Calculated properties

Calculations on a single Pd adatom on W(100) with transition-state theory on RPBE with r2SCAN+rVV10's prefactor (remark: the same calculation in r2SCAN+rVV10 missed its lab check on barriers) yield a rate constant k_hop(25 °C) per path, second easiest direction of 21 s⁻¹, a rate constant k_hop(100 °C) per path, second easiest direction of 3400 s⁻¹, a rate constant k_hop(250 °C) per path, second easiest direction of 1.1e+06 s⁻¹ and a rate constant k_hop(400 °C) per path, second easiest direction of 2.7e+07 s⁻¹.